[r2SCAN meta-GGA] rhombohedral HfGe₅N₈ (R3̄m), substitutional O impurity at the N site (next to 4 Ge), 1 in every 16 substituted: lattice constant a = 5.931 Å, lattice constant c = 14.92 Å, mean distance from the doped site to its 4 nearest neighbours = 2.116 Å, change in volume per atom = 2.424 %
[HSE06 hybrid DFT] MgGeAs2 (I-42d): calculated widest gap near the Fermi level = 1.511 eV, calculated gap between filled and empty levels = 1.511 eV
[MS0] In2GaAl2Sb5 (I-4m2): hole mass (harmonic mean over directions) = 0.096 m_e
[r2SCAN meta-GGA] orthorhombic AlY₃Se₂(0 0 1) surface (Immm), 6.3 Å thick film: surface energy = 1.11 J/m2
[optB88-vdW] tetragonal Al₅In₂Sb₇ (I4̄m2), substitutional Sn impurity at the Al site (site 3 of 3), 1 in every 10 substituted: substitution energy = 1.22 eV
[DFT-LDA] monoclinic Sc₆As₂S(1 1 0) surface (C2/m), 3.5 Å thick film: work function = 3.11 eV
[MACE-MPA-0 (machine-learned potential)] monoclinic NiHf₂Ge₂ (C2/m) (remark: without LO-TO splitting): highest zone-center phonon frequency = 282 cm-1
[HSE06 hybrid DFT] cubic Ga₄Fe₄Y₃(0 0 1) surface (I4̄3m), 3.6 Å thick film: density of states within about 0.2 eV of the Fermi level = 0.420 states/eV per atom, spin polarisation near the Fermi level = 62.54 %, largest spin moment on one atom = 2.922 μB
[PET-OMat-S (machine-learned potential)] monoclinic Be₂CsI₅ (C2), neutral Be monovacancy, 32-atom host supercell, chemical potentials taken from the elemental phases: formation energy = 2.49 eV
[r2SCAN meta-GGA] TiRu5Si4 (P4/mmm), As substituting for Si (site 2 of 2), 1 in 16: density of states within about 0.4 eV of the Fermi level = 0.249 states/eV per atom
[DFT (PBEsol)] tetragonal TiCu₂AgS₄ (I4̄2m), substitutional Cl impurity at the S site, 1 in every 16 substituted: substitution energy = -0.92 eV
[PBEsol+DMFT] rhombohedral Ni₃CuAuZr (R3m): largest lasting moment of a d shell in the paramagnet = 0.075 μB, largest instantaneous moment of a d shell = 1.001 μB, mass enhancement of the quasiparticles = 1.357
[HSE06 hybrid DFT] weberite-type Na₂Te₂O₇, substitutional Mg impurity at the Na site (site 1 of 2), 1 in every 8 substituted (remark: doubtful: it includes the strain energy of another functional's geometry): substitution energy = -1.09 eV
[vdW-DF2] monoclinic SnNiTiS₃ (P2₁/m), sheet, 2L: work function = 4.21 eV
[DFT (PBEsol)] Fr2CuF6 (Fm-3m), neutral F interstitial, 36-atom cell, from the pure elements (remark: doubtful: the cells may differ in a second way, such as a distortion that only some of them made, so their differences needn't come from the stated change): formation energy = 0.43 eV
[HSE06 hybrid DFT] orthorhombic TiScMgS₄ (Imma), substitutional F impurity at the S site (next to 1 Mg, 1 Sc and 2 Ti), 6.25% F doping: net spin moment of the cell = 5 μB, largest spin moment on one atom = 1.144 μB
[PET-OMat-S (machine-learned potential)] monoclinic Ti₂NbHf₃C₆ (C2/m), neutral Nb on the Hf site (site 1 of 2), 24-atom host supercell, chemical potentials taken from the elemental phases: formation energy = 0.74 eV
[r2SCAN meta-GGA] orthorhombic CuAu (Pmma), neutral Au monovacancy, 32-site supercell, μ_Cu at the Cu-rich limit: formation energy = 1.05 eV
[vdW-DF] tetragonal Mn₃Sr₂As₂O₂(1 0 0) surface (I4/mmm), 5.8 Å thick film: work function = 2.67 eV
[MACE-MPA-0+D3(BJ) (machine-learned potential)] trigonal ZnCd₃S₂Te₂ (P3m1): bulk modulus = 47 GPa
[r2SCAN meta-GGA] tetragonal AgPd₃Ti₂(1 1 0) surface (P4/mmm), 8.0 Å thick film: work function = 4.34 eV
[r2SCAN+rVV10] monoclinic ZnCaAs (C2/m): mean electron effective mass = 0.39 m_e
[r2SCAN+rVV10] Ni3Pd3AgBi (Amm2): volume = 14.5 Å³/atom
[HSE06 hybrid DFT] Sr2LuBiO6 (R-3): calculated widest gap near the Fermi level = 3.528 eV, calculated gap between filled and empty levels = 3.528 eV